Computed values

## gaseous YCl3(OMe2), name: trichloro(dimethyl ether)yttrium
ωB97M-V//ωB97X-D3(BJ) results
Y 4d share of the extra electron's orbital in the relaxed anion: 36 %
Y 5s share of the extra electron's orbital in the relaxed anion: 34 %
share of the extra electron's orbital in the relaxed anion that lies outside the free atoms' occupied shells: 23 %
root-mean-square radius of the extra electron's orbital in the relaxed anion: 2.3 Å

## gaseous YI3, name: yttrium triiodide
ωB97M-V//ωB97X-D3(BJ) results
Y 4d share of the extra electron's orbital in the relaxed anion: 52 %
Y 5s share of the extra electron's orbital in the relaxed anion: 32 %
share of the extra electron's orbital in the relaxed anion that lies outside the free atoms' occupied shells: 15 %
root-mean-square radius of the extra electron's orbital in the relaxed anion: 2.0 Å